Computed values

compound	symmetry	case	method	result
rock-salt ScN	Fm-3m	+2.4% uniaxial strain along [110], other dimensions held	PET-MAD-S 1.6 (machine-learned potential)	E_strain 7.990 meV per atom; uniaxial tensile stress (negative in compression) 9.360 GPa
orthorhombic FeSe2	-	+2.4% uniaxial strain along [010], other dimensions held	PET-OMat-S (machine-learned potential)	E_strain 7.980 meV per atom; uniaxial tensile stress (negative in compression) 6.783 GPa
hexagonal BGaS2	No. 187	+2.4% biaxial strain in the (0001) plane	rev-vdW-DF2	E_strain 12.13 meV per atom; mean in-plane stress (negative in compression) 4.577 GPa
rhombohedral Co3NiSi8	No. 166	+2% biaxial strain in the (0001) plane	MACE-MPA-0 (machine-learned potential)	E_strain 11.24 meV per atom; mean in-plane stress (negative in compression) 6.602 GPa
layered alpha-AlLiO2	-	-0.5% biaxial strain in the (0001) plane	WC	E_strain 0.609 meV per atom; mean in-plane stress (negative in compression) -2.417 GPa
In2O3	Pbcn	+2.25% shear strain between [010] and [100]	MACE-MPA-0 (machine-learned potential)	E_strain 1.436 meV per atom; shear stress 1.596 GPa
monoclinic O3PbTe	No. 11	+2% uniaxial strain along [010]	r2SCAN+rVV10	E_strain 1.294 meV per atom; uniaxial tensile stress (negative in compression) 1.222 GPa
trigonal Hf4Se10Zr	No. 164	-1.2% biaxial strain in the (0001) plane	PBE+D3(BJ)	E_strain 3.271 meV per atom; mean in-plane stress (negative in compression) -1.780 GPa
In2Ga2AlAs5	R3m	+3% biaxial strain in the (0001) plane, other dimensions held	GFN1-xTB (tight binding)	E_strain 16.40 meV per atom; mean in-plane stress (negative in compression) 3.340 GPa
rhombohedral Al4N5Y	No. 166	+1% biaxial strain in the (10-10) plane	PET-MAD-S 1.6+D3(BJ) (machine-learned potential)	E_strain 2.858 meV per atom; mean in-plane stress (negative in compression) 4.831 GPa
rhombohedral Mo4Te3	No. 166	+1.6% biaxial strain in the (0001) plane	PET-OMAD-S (machine-learned potential)	E_strain 6.210 meV per atom; mean in-plane stress (negative in compression) 3.323 GPa
monoclinic HfMoO5	No. 6	-3% biaxial strain in the (001) plane	PET-OMat-S+D3(BJ) (machine-learned potential)	E_strain 19.80 meV per atom; mean in-plane stress (negative in compression) -7.843 GPa
cubic AlP	-	-2.4% biaxial strain in the (110) plane	GGA-PBE	E_strain 13.24 meV per atom; mean in-plane stress (negative in compression) -4.226 GPa
rhombohedral C2Hf4N3Ti	No. 160	-0.75% uniaxial strain along [0001]	PET-MAD-S 1.6 (machine-learned potential)	E_strain 0.700 meV per atom; uniaxial tensile stress (negative in compression) -2.595 GPa
orthorhombic tridymite (O2Si)	No. 20	-0.75% uniaxial strain along [100]	PBE+D3(BJ)	E_strain 0.319 meV per atom; uniaxial tensile stress (negative in compression) -0.427 GPa
orthorhombic Al3As2Sb	No. 44	+2.4% uniaxial strain along [100]	GGA-PBEsol	E_strain 3.979 meV per atom; uniaxial tensile stress (negative in compression) 2.134 GPa
monoclinic C4Ta2TiV	No. 10	+2% biaxial strain in the (001) plane	MACE-MPA-0 (machine-learned potential)	E_strain 15.15 meV per atom; mean in-plane stress (negative in compression) 11.36 GPa
D019 GaTi3	-	+1.5% uniaxial strain along [11-20], other dimensions held	r2SCAN+rVV10	E_strain 2.105 meV per atom; uniaxial tensile stress (negative in compression) 2.819 GPa
Sr2AlNbO6	P4/mmm	-1.6% biaxial strain in the (001) plane	CHGNet 0.3.0+D3(BJ) (machine-learned potential)	E_strain 7.657 meV per atom; mean in-plane stress (negative in compression) -6.218 GPa
Eu2PtAu	Fm-3m	-1.2% biaxial strain in the (001) plane	SevenNet-l3i5 (machine-learned potential)	E_strain 1.714 meV per atom; mean in-plane stress (negative in compression) -0.905 GPa
Ag2Li2Ta3NbO12	R3	+0.8% biaxial strain in the (0001) plane	GGA-PBEsol	E_strain 0.817 meV per atom; mean in-plane stress (negative in compression) 1.728 GPa
GaS	-	sheet, -1.5% biaxial strain in its plane	CHGNet 0.3.0 (machine-learned potential)	E_strain 2.696 meV per atom; mean in-plane stress (σxx + σyy)/2 (negative in compression) -1.140 N/m
trigonal InPdSn2	No. 164	-2.4% biaxial strain in the (10-10) plane	PET-OMat-S (machine-learned potential)	E_strain 5.855 meV per atom; mean in-plane stress (negative in compression) -1.557 GPa
Sb2Te3	-	sheet, -2% biaxial strain in its plane	r²SCAN	E_strain 6.920 meV per atom; mean in-plane stress (σxx + σyy)/2 (negative in compression) -1.812 N/m
cubic CuZr	No. 221	-1.5% biaxial strain in the (111) plane	EAM (force field)	E_strain 6.163 meV per atom; mean in-plane stress (negative in compression) -4.052 GPa
rhombohedral C5Ti2V2W	No. 160	+1.6% biaxial strain in the (0001) plane	PET-MAD-S 1.6 (machine-learned potential)	E_strain 7.116 meV per atom; mean in-plane stress (negative in compression) 7.221 GPa
Nb3W3C2N4	Cm	+1.5% biaxial strain in the (001) plane	SevenNet-0 (machine-learned potential)	E_strain 3.845 meV per atom; mean in-plane stress (negative in compression) 3.812 GPa
tetragonal Ba2HfO6Pb	No. 123	-1.2% uniaxial strain along [001]	GGA-PBE	E_strain 1.607 meV per atom; uniaxial tensile stress (negative in compression) -2.711 GPa
tetragonal AsInNi6	No. 123	-1.5% biaxial strain in the (001) plane	GGA-PBE	E_strain 4.009 meV per atom; mean in-plane stress (negative in compression) -3.503 GPa
CoAs2	P21/c	+3% shear strain between [010] and [001]	GGA-PBEsol	E_strain 5.271 meV per atom; shear stress 3.739 GPa
ScGaAlN3	I4mm	-3% biaxial strain in the (001) plane	CHGNet 0.3.0+D3(BJ) (machine-learned potential)	E_strain 15.76 meV per atom; mean in-plane stress (negative in compression) -10.44 GPa
orthorhombic AsCr2P	No. 31	+1% uniaxial strain along [010]	MACE-MPA-0 (machine-learned potential)	E_strain 0.791 meV per atom; uniaxial tensile stress (negative in compression) 1.890 GPa